Task: estimate the r2SCAN result for the (10-10) surface of Y4PdAg2Ga (space group R-3m) (4.3 Å film).
Answer: surface energy σ 1.20 J/m²

Task: estimate the r2SCAN result for InSc2N3 (space group No. 139).
Answer: incompressibility 202 GPa

Q: What does HSE06 give for the (11-20) surface plane of Ni4MgP2 (space group No. 166) (5.6 Å thick film)?
A: The calculated band gap is 0.00 eV.

Q: What does r2SCAN give for the (100) surface plane of inverse perovskite Ba3GeO (space group No. 62) (11.3 Å thick film)?
A: The surface energy σ is 0.47 J/m².